Cs2RbTaS2Se2 (Cmm2) by DFT-HSE06 -> mean atomic volume 38.5 Å^3/atom
Hf4TeS (Amm2) by DFT-r2SCAN -> density ρ 11.25 g cm⁻³, ⟨d_NN⟩ 2.758 Å, a 12.31 Å, unit-cell parameter b 6.955 Å, lattice parameter c 12.05 Å